Computed values

| Formula | Symmetry | Theory | Result |
|---|---|---|---|
| LaMnGe2 | P21/m | r2SCAN | nearest neighbours (Mn–Ge) 2.49 Å; nearest neighbours (La–Ge) 3.27 Å |
| Sc5Mg2Pd2Au | P4/mbm | r2SCAN | field gradient Vzz (Mg) -0.50 ×10²¹ V/m²; field gradient's asymmetry (Mg) 0.69; quadrupole coupling size (Mg) 2.40 MHz; highest NQR line (Mg) 0.669 MHz; field gradient Vzz (Pd) 10.1 ×10²¹ V/m²; field gradient's asymmetry (Pd) 0.76 |
| NaCaRh4Ge4 | P4/mmm | r2SCAN | states at the Fermi level 0.31 per eV per atom |
| Ba2InReO6 | Fm-3m | r2SCAN | permittivity at 633 nm (ε1) 4.3; permittivity at 633 nm (ε2) 0.04 |